When the initial uptake of tricarbonyl(trimethylenemethane)ruthenium after the inhibitor 1,3-dimethylimidazol-2-ylidene (100 Pa; a full layer wherever it stays) on clean Ru(0001) vs. SiOCH modelled as methylated a-SiO₂ with 2.8 Si-CH₃/nm² and 1.4 OH/nm² (p_precursor = 10 Pa) is calculated with transition-state theory on rev-vdW-DF2//r2SCAN+rVV10 (no better than guessing on published processes) (remark: this method missed its lab check on sticking probabilities; first steps on ideal surfaces, not a film's selectivity; one patch of a glass that a learned potential made; the slab may have a lower form; this approach missed its lab check on selectivity; uptake on Ru(0001) may be too low; uptake on SiOCH may be too low), the log10 of the uptake rate on Ru(0001) over that on SiOCH (150 °C) is -38.8.